First-principles data

Sc5YN6 (space group C2/m), neutral scandium vacancy (site 1 of 3), supercell size: 24 atoms; DFT (PBE); mean outward NN displacement Δr around the defect: 0.173 angstrom; maximum host-atom displacement Δr_max: 0.197 angstrom
Co3Fe (space group P4/mmm), neutral cobalt-on-iron antisite, in the cobalt-rich limit, using a cell of 32 atoms; PET-OMat-S (machine-learned potential); formation energy: 0.02 eV
BiSbS3 (space group Cm); GLLB-SC; CBM effective mass: 0.32 m_e
Cu2As (space group P4/nmm), (100) surface, 3.7 Å film; DFT (PBE) (remark: doubtful: it includes the strain energy of another functional's geometry); E_surf: 0.65 J/m^2
Si3CGe2 (space group P3m1); DFT (PBE); unit cell dimension a: 3.672 angstrom; lattice parameter c: 18.51 angstrom
W3Hf3C5 (space group Cm), neutral tungsten vacancy (site 2 of 2), supercell size: 33 atoms; DFT (PBEsol); D(E) averaged from about 0.4 eV below to about 0.4 eV above EF: 0.313 states/eV per atom
orthorhombic tridymite (SiO2) (space group C2221), (110) facet, 13.2 Å thick; PBEsol+D3; ionization energy: 6.16 eV; vs experimental value: SiO2 (amorphous): ionisation energy = 9.4 eV
AlInGa2O6 (space group R3); DFT (PBE) (remark: doubtful: it includes the strain energy of another functional's geometry); ΔE_mix vs. R3c InGaO3 and R3c AlGaO3: 18.36 meV/atom
Sn3Ge3Se3Te2S (space group Amm2); r2SCAN meta-GGA (remark: doubtful: it includes the strain energy of another functional's geometry); heat of formation: -0.19 eV/atom
TiSiO4 (100) surface (space group Cmmm), 9.4 Å thick; DFT (PBEsol); ionization energy: 7.49 eV
ordered InAs0.5Sb0.5 (11-20) surface (space group P3m1), 6.7 Å thick; RPBE; CBM depth below vacuum: 4.12 eV
cubic ZrOS (001) surface, 8.6 Å thick; DFT-LDA (remark: doubtful: it includes the strain energy of another functional's geometry); E_surf: 1.56 J/m^2
ilmenite NiTiO3 (space group R-3); DFT (PBEsol); max. atomic spin moment ms: 1.538 μB; vs experimental value: ordered moment = 2.2 μB (trigonal, for Ni, 4.2 K)
Al5P2As3 (space group Cm), Sn substituting for As (site 3 of 3), 1 in 9; PW91 (remark: doubtful: it includes the strain energy of another functional's geometry); substitution energy E_sub: 2.47 eV
Ga2SeS (space group P3m1), Zn substituting for Ga (site 4 of 8), 12.5% Zn; DFT-LDA (remark: doubtful); total magnetic moment per cell: 0.153 μB; max. atomic spin moment ms: 0.048 μB
ε-SnCu3 (100) surface (space group Pmmn), 4.3 Å thick; WC; D(E) averaged from about 0.2 eV below to about 0.2 eV above EF: 0.508 states/eV per atom